First-principles data

At the r²SCAN level, a CeZn2Al2(100) slab [I4/mmm, No. 139] shows a surface energy γ of 1.35 J/m2.

At the r²SCAN level, the (021) surface of Mg16Sn8Ge8AsP31 [P1] shows a surface energy γ of 0.83 J/m2.

According to r²SCAN, a BaPbSi2O6(110) slab [Cmcm, No. 63] has a surface energy γ of 0.86 J/m2.

According to r²SCAN, a LaPd2GaSi(111) slab [P4/nmm, No. 129] has a surface energy γ of 1.24 J/m2.